Simulation summary

Compound, Symmetry, System, Theory, Result, expt.
trigonal Li7In3O8 (lithium indium oxide), No. 164, -, r²SCAN, density 4.79 g/cm³; energy above competing phases 68 meV/atom; cohesive energy 4.17 eV/atom, -
KNaCr2S4, Imma, -, GGA-PBE, density 3.19 g/cm³; energy above competing phases 74 meV/atom; cohesive energy 3.69 eV/atom, -
trigonal Lu-Rh-Pb compound LuRh3Pb2, No. 164, -, r²SCAN, density 13.51 g/cm³; energy above competing phases 70 meV/atom; cohesive energy 4.78 eV/atom; states at Fermi level 0.67 per eV per atom, -
orthorhombic HfNAt, No. 59, -, r2SCAN+rVV10, density 9.00 g/cm³; energy above competing phases -96 meV/atom, -
chalcopyrite ZnSiP2, No. 122, -, r²SCAN, density 3.41 g/cm³; energy above competing phases -156 meV/atom; cohesive energy 3.63 eV/atom, density = 3.39 g/cm³ (X-ray)
tetragonal Sm-Zn-Sn compound SmZnSn2, No. 129, -, r²SCAN, density 7.83 g/cm³; energy above competing phases 25 meV/atom; states at Fermi level 0.40 per eV per atom, -
CaAs2O6, P-31m, -, r2SCAN+rVV10, density 4.64 g/cm³; energy above competing phases -84 meV/atom; cohesive energy 4.82 eV/atom, -
trigonal LiCrO2 (lithium chromium oxide), No. 156, -, r2SCAN+U, density 4.00 g/cm³; energy above competing phases 44 meV/atom, -
CeHgV2O8, I-4m2, -, r²SCAN, density 5.75 g/cm³; energy above competing phases 1 meV/atom; cohesive energy 5.51 eV/atom, -
cubic ErIrSb (erbium iridium antimonide), No. 216, -, r2SCAN+rVV10, density 11.80 g/cm³; energy above competing phases 53 meV/atom; states at Fermi level 0.83 per eV per atom, -
tetragonal KCuZnTe2 (potassium copper zinc telluride), No. 119, -, GGA-PBE, density 5.01 g/cm³; energy above competing phases 36 meV/atom; cohesive energy 2.59 eV/atom, "KCuZnTe2 (tetragonal, I4/mmm): density = 5.172 g/cm³ (X-ray density)"
rhombohedral CrMo3F12 (chromium molybdenum fluoride), No. 148, -, GGA-PBE, density 3.96 g/cm³; energy above competing phases 8 meV/atom; cohesive energy 4.64 eV/atom, -
hexagonal KBa(CO3)F, No. 187, -, r2SCAN+rVV10, density 3.30 g/cm³; energy above competing phases 72 meV/atom; cohesive energy 5.46 eV/atom, -
Ti5NbO12, C2/m, -, r²SCAN, density 4.53 g/cm³; energy above competing phases 12 meV/atom; cohesive energy 6.78 eV/atom; states at Fermi level 0.37 per eV per atom, -
hexagonal GdTaN2 (gadolinium tantalum nitride), No. 194, -, r²SCAN, density 12.33 g/cm³; energy above competing phases 32 meV/atom; cohesive energy 6.93 eV/atom; states at Fermi level 0.03 per eV per atom, -
tetragonal KTl3CuCl5 (potassium thallium copper chloride), No. 115, -, r2SCAN+rVV10, density 5.86 g/cm³; cohesive energy 3.17 eV/atom, -
CsCl-type TaW, -, -, r²SCAN, density 18.03 g/cm³; cohesive energy 8.06 eV/atom; states at Fermi level 0.78 per eV per atom, -
VRhPt, Cmcm, -, r²SCAN, density 13.92 g/cm³; energy above competing phases 14 meV/atom; cohesive energy 5.80 eV/atom; states at Fermi level 0.76 per eV per atom, -
LiTiCl4, C2, -, r2SCAN+rVV10, density 2.54 g/cm³; cohesive energy 3.96 eV/atom, -
NiHfN2, I41/amd, -, r²SCAN, density 10.41 g/cm³; energy above competing phases 71 meV/atom; cohesive energy 6.17 eV/atom, -
orthorhombic RbCuO (rubidium copper oxide), No. 63, -, GGA-PBE, density 3.69 g/cm³; energy above competing phases -58 meV/atom; cohesive energy 3.43 eV/atom, -
orthorhombic Tl4CdTe3 (thallium cadmium telluride), No. 45, -, r2SCAN+rVV10, density 8.41 g/cm³; cohesive energy 2.64 eV/atom, -
tetragonal CsIrF6 (cesium iridium fluoride), No. 119, -, r²SCAN, density 4.13 g/cm³; cohesive energy 3.77 eV/atom, -
orthorhombic Cr2SiO4, No. 70, no spin, r2SCAN+U, density 4.43 g/cm³; states at Fermi level 0.664 per eV per atom, -